{"formula": "quaternary Heusler CrFeCoGe", "sg": "F-43m", "case": "+1.6% (001) biaxial strain", "xc": "r2SCAN+rVV10", "remark": "doubtful: the cells may be in different spin or electronic states, so their differences needn't come from the stated change", "density of states within about 0.2 eV of the Fermi level [states/eV per atom]": 0.483, "mean in-plane stress, positive in tension [GPa]": 0.823}